| Crystal | Case | Method | Remark | Result |
|---|---|---|---|---|
| amorphous Ga2O3 | O atom (bonded to 3 Ga; 3.52 Å from the defect) at interstitial H (charge -1; as a hydroxyl; nearest metals Ga at 2.4 Å, Ga at 2.4 Å, Ga at 2.6 Å, Ga at 2.6 Å and Ga at 2.6 Å) | HSE06 on r2SCAN geometries | such values missed their lab check; a learned potential made the glass; metals trap two of the electrons; includes a lasting rearrangement of the glass | ¹⁷O NMR quadrupolar coupling parameter C_Q 6.93 MHz |
| amorphous GaZnO_x (Ga/Zn = 1/1) | O atom (bonded to 1 Ga and 3 Zn; 3.92 Å from the defect) at interstitial H (charge +1; as a hydroxyl; nearest metals Zn at 2.5 Å, Ga at 2.5 Å, Zn at 2.5 Å, Zn at 2.6 Å and Ga at 2.8 Å) | LAK on r2SCAN geometries | such values missed their lab check; a learned potential made the glass; includes a lasting rearrangement of the glass | ¹⁷O NMR quadrupolar coupling parameter C_Q 3.91 MHz |
| amorphous InGaO_x (In/Ga = 1/5) | O atom (bonded to 1 In and 2 Ga at 1.83 to 2.19 Å), quenched, defect-free, sample ID 5 | r²SCAN | such values missed their lab check; a learned potential made the glass | ¹⁷O NMR quadrupolar coupling parameter C_Q 5.32 MHz; η (EFG) 0.64 |
| amorphous InGaO_x (In/Ga = 1/2) | O atom (bonded to 3 Ga; 3.16 Å from the defect) at interstitial H (charge +1; as a hydroxyl; nearest metals Ga at 2.5 Å, Ga at 2.7 Å, Ga at 2.7 Å, In at 2.7 Å and Ga at 3.3 Å) | r²SCAN | such values missed their lab check; a learned potential made the glass | ¹⁷O NMR quadrupolar coupling parameter C_Q 6.48 MHz; η (EFG) 0.24 |
| amorphous In-Ga-Zn oxide (In:Ga:Zn = 3:2:1) | O atom (bonded to 2 In and 1 Ga; 3.30 Å from the defect) at an O vacancy holding one H (charge -1; as H on metal; the missing O was bonded to 2 In and 1 Ga; nearest metals Ga at 1.9 Å, In at 2.3 Å, In at 2.3 Å, In at 3.3 Å and In at 3.5 Å) | HSE06 on r2SCAN geometries | such values missed their lab check; a learned potential made the glass; it may ionize in a larger cell; metals trap two of the electrons, and in HSE06 such forms are almost never as stable as charge +1 | ¹⁷O NMR quadrupolar coupling parameter C_Q -4.04 MHz |
| melt-quenched amorphous InGaZnO4 (quench rate 270 K/ps) | O atom (bonded to 1 In, 1 Ga and 1 Zn; to 2 In and 1 Ga without the defect; 2.22 Å from the defect) at an O vacancy with one H 4.6 Å away (charge +1; as H on metal; the missing O was bonded to 1 In and 3 Zn; the metals nearest to the vacant site are Zn at 1.9 Å, Zn at 2.3 Å, In at 2.6 Å, Zn at 2.9 Å and Ga at 3.2 Å) | r²SCAN | such values missed their lab check; a learned potential made the glass; includes a lasting rearrangement of the glass | ¹⁷O NMR quadrupolar coupling parameter C_Q 3.84 MHz; η (EFG) 0.36 |
| amorphous GaZnO_x (Ga/Zn = 2/1) | O atom (bonded to 2 Ga and 1 Zn at 1.84 to 2.03 Å), quenched, defect-free, sample ID 8 | HSE06 on r2SCAN geometries | such values missed their lab check; a learned potential made the glass | ¹⁷O NMR quadrupolar coupling parameter C_Q 5.58 MHz |
| amorphous InGaO_x (In/Ga = 2/1) | O atom (bonded to 3 In and 1 Ga; 2.73 Å from the defect) at an O vacancy with one H 2.8 Å away (charge -1; as H on metal; the missing O was bonded to 2 In and 2 Ga; the metals nearest to the vacant site are In at 1.8 Å, Ga at 1.9 Å, In at 2.2 Å, Ga at 2.5 Å and Ga at 3.6 Å) | HSE06 on r2SCAN geometries | such values missed their lab check; a learned potential made the glass; metals trap two of the electrons, and in HSE06 such forms are almost never as stable as charge +1; includes a lasting rearrangement of the glass | ¹⁷O NMR quadrupolar coupling parameter C_Q 3.46 MHz |
| amorphous indium gallium zinc oxide with an atomic ratio of In:Ga:Zn = 5:1:6 | O atom (bonded to 2 In and 1 Ga at 1.81 to 2.13 Å), quenched, defect-free, sample ID 6 | HSE06 on r2SCAN geometries | such values missed their lab check; a learned potential made the glass | ¹⁷O NMR quadrupolar coupling parameter C_Q 4.87 MHz |
| amorphous indium gallium zinc oxide with an atomic ratio of In:Ga:Zn = 2:3:1 | O atom (bonded to 3 In and 1 Ga at 2.07 to 2.13 Å), quenched, defect-free, sample ID 6 | r²SCAN | such values missed their lab check; a learned potential made the glass | ¹⁷O NMR quadrupolar coupling parameter C_Q -2.39 MHz; η (EFG) 0.81 |
| amorphous indium gallium zinc oxide with an atomic ratio of In:Ga:Zn = 1:1:4 | O atom (bonded to 2 Ga and 2 Zn; 3.11 Å from the defect) at interstitial H (charge -1; as H on metal; nearest metals Zn at 1.6 Å, Ga at 2.2 Å, Ga at 2.6 Å, Ga at 3.0 Å and Zn at 3.1 Å) | r²SCAN | such values missed their lab check; a learned potential made the glass; usually not the lowest form at this charge; includes a lasting rearrangement of the glass | ¹⁷O NMR quadrupolar coupling parameter C_Q -4.96 MHz; η (EFG) 0.55 |
| amorphous In-Zn oxide (In:Zn = 1:5) | O atom (bonded to 4 Zn; 3.32 Å from the defect) at an O vacancy (charge 0; the missing O was bonded to 2 In and 2 Zn; nearest metals In at 1.7 Å, Zn at 1.9 Å, Zn at 2.1 Å, In at 2.9 Å and Zn at 3.2 Å) | r²SCAN | such values missed their lab check; a learned potential made the glass; it may ionize in a larger cell | ¹⁷O NMR quadrupolar coupling parameter C_Q -1.48 MHz; η (EFG) 0.81 |
| amorphous indium gallium zinc oxide with an atomic ratio of In:Ga:Zn = 2:1:3 | O atom (bonded to 2 In and 2 Zn at 1.97 to 2.28 Å), quenched, defect-free, sample ID 5 | HSE06 on r2SCAN geometries | such values missed their lab check; a learned potential made the glass | ¹⁷O NMR quadrupolar coupling parameter C_Q -3.59 MHz |
| amorphous InZnO_x (In/Zn = 5/1) | O atom (bonded to 3 In and 1 Zn; 3.01 Å from the defect) at an O vacancy (charge +2; the missing O was bonded to 2 In and 1 Zn; nearest metals Zn at 2.1 Å, In at 2.5 Å, In at 2.5 Å, Zn at 2.6 Å and In at 3.4 Å) | LAK on r2SCAN geometries | such values missed their lab check; a learned potential made the glass | ¹⁷O NMR quadrupolar coupling parameter C_Q 2.85 MHz |
| amorphous indium gallium zinc oxide with an atomic ratio of In:Ga:Zn = 1:4:1 | O atom (bonded to 3 Ga; 3.53 Å from the defect) at an O vacancy (charge 0; the missing O was bonded to 2 Ga and 1 Zn; nearest metals Ga at 1.5 Å, Ga at 1.6 Å, Zn at 2.7 Å, Ga at 3.0 Å and Ga at 3.5 Å) | r²SCAN | such values missed their lab check; a learned potential made the glass | ¹⁷O NMR quadrupolar coupling parameter C_Q 6.22 MHz; η (EFG) 0.29 |
| amorphous indium gallium zinc oxide with an atomic ratio of In:Ga:Zn = 1:1:2 | O atom (bonded to 1 In and 3 Zn; 2.73 Å from the defect) at an O vacancy holding one H (charge -1; as H on metal; the missing O was bonded to 1 Ga and 2 Zn; nearest metals Zn at 1.6 Å, Ga at 1.7 Å, Zn at 2.1 Å, Zn at 3.2 Å and Ga at 3.3 Å) | LAK on r2SCAN geometries | such values missed their lab check; a learned potential made the glass; it may ionize in a larger cell; metals trap two of the electrons, and in HSE06 such forms are almost never as stable as charge +1 | ¹⁷O NMR quadrupolar coupling parameter C_Q 3.23 MHz |
| amorphous In2O3 | O atom (bonded to 3 In; 2.69 Å from the defect) at interstitial H (charge -1; as H on metal; nearest metals In at 1.9 Å, In at 2.0 Å, In at 2.9 Å, In at 3.3 Å and In at 3.4 Å) | LAK on r2SCAN geometries | such values missed their lab check; a learned potential made the glass; the structure isn't a minimum in HSE06; usually not the lowest form at this charge | ¹⁷O NMR quadrupolar coupling parameter C_Q 4.95 MHz |
| amorphous indium gallium zinc oxide with an atomic ratio of In:Ga:Zn = 3:1:2 | O atom (bonded to 2 In and 2 Zn; 3.81 Å from the defect) (the higher in coupling of 2 such) at an O vacancy (charge +2; the missing O was bonded to 1 In, 1 Ga and 1 Zn; nearest metals Zn at 1.8 Å, Ga at 2.0 Å, In at 2.6 Å, In at 3.3 Å and In at 3.4 Å) | LAK on r2SCAN geometries | such values missed their lab check; a learned potential made the glass; the structure isn't a minimum in HSE06 | ¹⁷O NMR quadrupolar coupling parameter C_Q -2.18 MHz |
| amorphous InZnO_x (In/Zn = 1/1) | O atom (bonded to 1 In and 2 Zn; 2.02 Å from the defect) at interstitial H (charge -1; as a hydroxyl; nearest metals Zn at 2.4 Å, Zn at 2.5 Å, Zn at 2.6 Å, Zn at 2.8 Å and In at 3.3 Å) | LAK on r2SCAN geometries | such values missed their lab check; a learned potential made the glass; it may ionize in a larger cell; metals trap two of the electrons, and in HSE06 such forms are almost never as stable as charge +1 | ¹⁷O NMR quadrupolar coupling parameter C_Q 3.84 MHz |
| amorphous InZnO_x (In/Zn = 2/1) | O atom (bonded to 2 In and 2 Zn at 1.91 to 2.26 Å), quenched, defect-free, sample ID 5 | HSE06 on r2SCAN geometries | such values missed their lab check; a learned potential made the glass | ¹⁷O NMR quadrupolar coupling parameter C_Q -2.14 MHz |
| amorphous GaZnO_x (Ga/Zn = 5/1) | O atom (bonded to 3 Ga; 1.56 Å from the defect) at an O vacancy holding two H (charge +2; as one H on metal and a hydroxyl; the missing O was bonded to 3 Ga; nearest metals Ga at 1.8 Å, Ga at 1.8 Å, Ga at 2.5 Å, Ga at 3.3 Å and Ga at 3.4 Å) | r²SCAN | such values missed their lab check; a learned potential made the glass; the sign means little, as η is near 1 | ¹⁷O NMR quadrupolar coupling parameter C_Q 3.58 MHz; η (EFG) 0.93 |
| amorphous InGaO_x (In/Ga = 3/1) | O atom (bonded to 4 In at 2.14 to 2.15 Å), quenched, defect-free, sample ID 6 | r²SCAN | such values missed their lab check; a learned potential made the glass | ¹⁷O NMR quadrupolar coupling parameter C_Q -2.01 MHz; η (EFG) 0.80 |
| amorphous GaZnO_x (Ga/Zn = 1/5) | O atom (bonded to 4 Zn at 1.96 to 2.03 Å), quenched, defect-free, sample ID 5 | HSE06 on r2SCAN geometries | such values missed their lab check; a learned potential made the glass | ¹⁷O NMR quadrupolar coupling parameter C_Q -1.72 MHz |
| amorphous indium gallium zinc oxide with an atomic ratio of In:Ga:Zn = 1:3:2 | O atom (bonded to 2 In, 1 Ga and 1 Zn; to 2 In and 1 Ga without the defect; 3.21 Å from the defect) at interstitial H (charge +1; as a hydroxyl; nearest metals Ga at 2.4 Å, Ga at 2.5 Å, Ga at 2.5 Å, Zn at 2.6 Å and In at 3.1 Å) | HSE06 on r2SCAN geometries | such values missed their lab check; a learned potential made the glass | ¹⁷O NMR quadrupolar coupling parameter C_Q 3.68 MHz |
| amorphous InZnO_x (In/Zn = 1/2) | O atom (bonded to 1 In and 3 Zn; 3.82 Å from the defect) at interstitial H (charge -1; as H on metal; nearest metals Zn at 1.8 Å, In at 2.0 Å, Zn at 2.8 Å, Zn at 3.0 Å and In at 3.0 Å) | HSE06 on r2SCAN geometries | such values missed their lab check; a learned potential made the glass; usually not the lowest form at this charge | ¹⁷O NMR quadrupolar coupling parameter C_Q 3.03 MHz |
| amorphous InGaO_x (In/Ga = 1/1) | O atom (bonded to 1 In and 2 Ga; 3.64 Å from the defect) at an O vacancy (charge +2; the missing O was bonded to 3 In and 1 Ga; nearest metals In at 2.0 Å, In at 2.1 Å, Ga at 2.3 Å, In at 2.5 Å and Ga at 3.3 Å) | r²SCAN | such values missed their lab check; a learned potential made the glass | ¹⁷O NMR quadrupolar coupling parameter C_Q 5.95 MHz; η (EFG) 0.49 |
| amorphous indium gallium zinc oxide with an atomic ratio of In:Ga:Zn = 3:1:1 | O atom (bonded to 4 In; 3.52 Å from the defect) at interstitial H (charge -1; as H on metal; nearest metals Zn at 1.9 Å, In at 1.9 Å, In at 2.1 Å, In at 3.1 Å and In at 3.2 Å) | HSE06 on r2SCAN geometries | such values missed their lab check; a learned potential made the glass; usually not the lowest form at this charge; includes a lasting rearrangement of the glass | ¹⁷O NMR quadrupolar coupling parameter C_Q 2.41 MHz |
| amorphous Ga-Zn oxide (Ga:Zn = 1:2) | O atom (bonded to 4 Zn; 2.68 Å from the defect) at an O vacancy holding two H (charge 0; as two H on metals; the missing O was bonded to 1 Ga and 3 Zn; nearest metals Ga at 1.7 Å, Zn at 2.2 Å, Zn at 2.4 Å, Zn at 2.5 Å and Zn at 3.3 Å) | LAK on r2SCAN geometries | such values missed their lab check; a learned potential made the glass; includes a lasting rearrangement of the glass | ¹⁷O NMR quadrupolar coupling parameter C_Q 2.80 MHz |
| amorphous In-Zn oxide (In:Zn = 1:3) | O atom (bonded to 3 In and 1 Zn; 3.77 Å from the defect) at an O vacancy (charge +2; the missing O was bonded to 2 In and 2 Zn; nearest metals In at 2.4 Å, In at 2.5 Å, Zn at 2.5 Å, Zn at 2.9 Å and Zn at 2.9 Å) | HSE06 on r2SCAN geometries | such values missed their lab check; a learned potential made the glass | ¹⁷O NMR quadrupolar coupling parameter C_Q 3.52 MHz |
| amorphous indium gallium zinc oxide with an atomic ratio of In:Ga:Zn = 5:1:3 | O atom (bonded to 4 In at 2.15 to 2.26 Å), quenched, defect-free, sample ID 6 | HSE06 on r2SCAN geometries | such values missed their lab check; a learned potential made the glass | ¹⁷O NMR quadrupolar coupling parameter C_Q -1.65 MHz |
| amorphous indium gallium zinc oxide with an atomic ratio of In:Ga:Zn = 4:1:1 | O atom (bonded to 4 In; 2.65 Å from the defect) at an O vacancy with one H 3.7 Å away (charge -1; as H on metal; the missing O was bonded to 4 In; the metals nearest to the vacant site are Ga at 1.7 Å, In at 1.7 Å, In at 1.8 Å, In at 3.2 Å and Zn at 3.6 Å) | HSE06 on r2SCAN geometries | such values missed their lab check; a learned potential made the glass; it may ionize in a larger cell; metals trap two of the electrons, and in HSE06 such forms are almost never as stable as charge +1 | ¹⁷O NMR quadrupolar coupling parameter C_Q -1.76 MHz |
| amorphous indium gallium zinc oxide with an atomic ratio of In:Ga:Zn = 2:1:2 | O atom (bonded to 1 In and 2 Zn; to 1 In and 3 Zn without the defect; 3.13 Å from the defect) at an O vacancy (charge 0; the missing O was bonded to 1 Ga and 3 Zn; nearest metals Zn at 1.2 Å, Ga at 1.9 Å, Zn at 2.3 Å, Zn at 2.6 Å and Zn at 3.6 Å) | HSE06 on r2SCAN geometries | such values missed their lab check; a learned potential made the glass | ¹⁷O NMR quadrupolar coupling parameter C_Q 4.50 MHz |